theta-Al2Cu | DFT (PBE) | density of states within about 0.2 eV of the Fermi level 0.349 states/eV per atom
AgCu2Sn, (100) film, about 9 Å thick (on the ordered crystal's own axes) | DFT (PBE) | density of states within about 0.2 eV of the Fermi level 0.298 states/eV per atom
Mg3Cd, (10-11) film, about 7 Å thick, with Ag for the outermost Cd | DFT (PBEsol) (remark: doubtful: the k-mesh, or the interpolation on it, may be too coarse) | density of states within about 0.2 eV of the Fermi level 0.496 states/eV per atom
Co3Ge2(11-20) surface (P-6m2, #187), 5.9 Å film | DFT (PBE) | density of states within about 0.2 eV of the Fermi level 1.085 states/eV per atom | spin polarisation near the Fermi level -49.24 % | largest spin moment on one atom 1.130 μB
TiMoN2(10-10) surface (P-3m1, #164), 12.3 Å film | DFT (PBEsol) | density of states within about 0.2 eV of the Fermi level 0.376 states/eV per atom
ZrTiS2Se2 (Pm, #6) | r2SCAN meta-GGA (remark: doubtful) | density of states within about 0.2 eV of the Fermi level 0.061 states/eV per atom
Ni2In3(10-10) surface (P-3m1, #164), 7.7 Å film | DFT (PBE) | density of states within about 0.2 eV of the Fermi level 0.522 states/eV per atom
TaN (P-62m), (10-11) surface, 4.9 Å film | DFT (PBE) | density of states within about 0.2 eV of the Fermi level 0.316 states/eV per atom